DFT results

According to PBEsol ΔSCF on r²SCAN geometries, Ge on Zr's site next to Ge on Zr's site in monoclinic ZrO2 in P21/c (charge 0, atom: Ge with 5 O at 1.83 to 1.95 Å, part of the defect) (remark: such values missed their lab check) has a core-level Ge 2p binding-energy shift (relative to Ge on Zr's site at charge 0) of 0.05 eV.

According to HSE06 ΔSCF, a Ge atom (bonded to 3 O at 1.88 to 1.92 Å; 1.6 Å from the defect's centre; 5.1 Å into the amorphous GeO2 from the interface) at an O vacancy (charge 0; 4.9 Å into the amorphous GeO2 from the interface) in a stack of GeO2 on (001)-oriented Ge (remark: atoms' shifts narrowly missed their lab check; one small model of the interface; atoms move off their sites; without the defect, a final state kept from drawing electrons into an empty level) has a core-level Ge 2p binding-energy shift (relative to the same atom without the defect) of -2.61 eV.

At the HSE06 ΔSCF on r²SCAN geometries level, Au on a lattice site in Ge (at the measured lattice, charge -1, atom: Ge with 3 Ge at 2.41 to 2.47 Å and 1 Au at 2.45 Å, 2.5 Å from the defect) (remark: such values missed their lab check; the ground state's spin is unsure; one k-point can split like atoms by about 0.3 eV) shows a core-level Ge 2p binding-energy shift (relative to the perfect crystal) of -0.40 eV.

According to PBEsol ΔSCF on r²SCAN geometries, Ge on Y's site next to Ge on Y's site in cubic Y2O3 in Ia-3 (charge 0, on the Y site with 6 O at 2.25 to 2.33 Å and the Y site with 6 O at 2.28 Å, atom: Ge with 4 O at 1.77 to 1.82 Å, part of the defect) (remark: such values missed their lab check) has a core-level Ge 2p binding-energy shift (relative to Ge on Y's site at charge +1) of -0.38 eV.

At the r²SCAN ΔSCF on HSE06 geometries level, a Ge atom (bonded to 3 Si at 2.41 to 2.56 Å; 2.1 Å from the defect's centre; 0.7 Å into the Si0.5Ge0.5 from the interface) at a Si vacancy (charge 0; 2.1 Å into the Si0.5Ge0.5 from the interface) in a stack of pseudomorphic Si0.5Ge0.5 layer on the Si(001) substrate (remark: atoms' shifts narrowly missed their lab check; one small model of the interface) shows a core-level Ge 2p binding-energy shift (relative to the mean line inside the Si0.5Ge0.5 without the defect) of -0.23 eV.

According to HSE06 ΔSCF on r²SCAN geometries, O on the C site adjacent to Ge on the Si site in 4H-CSi (4H polytype, charge +2, on the C site with 4 Si at 1.88 to 1.90 Å and the Si site with 4 C at 1.89 to 1.90 Å, atom: Ge with 3 C at 1.90 Å and 1 O at 2.24 Å, part of the defect) (remark: such values missed their lab check) has a core-level Ge 2p binding-energy shift (relative to Ge on Si's site at charge 0) of 1.81 eV.

According to r²SCAN ΔSCF, an oxygen divacancy in alpha-quartz GeO2 (charge +2, atom: Ge with 2 O at 1.80 to 1.83 Å, 1.3 Å from the defect) (remark: such values missed their lab check; an unsure alignment) has a core-level Ge 2p binding-energy shift (relative to the perfect crystal) of 0.06 eV and an initial-state part of the Ge 2p shift (relative to the perfect crystal) of -0.06 eV.